Computed values

- (101) surface of α-cristobalite SiO2 with a single-silanol density of 4.9 nm⁻², surface O atom (bonded to Si, and to N of the adsorbate; 0.1 Å below the adsorbate-free surface's top heavy atom) beside reacted NH (turned into NH2 (with H from the slab, on O)), θ = 0.61 nm⁻²: HSE06 ΔSCF on r2SCAN+rVV10 geometries (remark: its lab check passed, but had no case like this; other products may be lower) O 1s XPS binding energy referred to the vacuum level of the surface before adsorption and calibrated to a single measured peak 538.80 eV, XPS chemical shift of O 1s from the substrate component 0.85 eV
- clean a-Al2O3 slab, surface O atom (bonded to 2 Al; 3.7 Å below the adsorbate-free surface's top heavy atom) beside reacted HF (split into F (on Al) and H (on O)), θ = 0.90 nm⁻²: HSE06 ΔSCF on r2SCAN+rVV10 geometries (remark: its lab check passed, but had no case like this; one small patch, and a learned potential made the glass; other products may be lower) O 1s XPS binding energy referred to the vacuum level of the surface before adsorption and calibrated to a single measured peak 535.50 eV, XPS chemical shift of O 1s from the substrate component -1.33 eV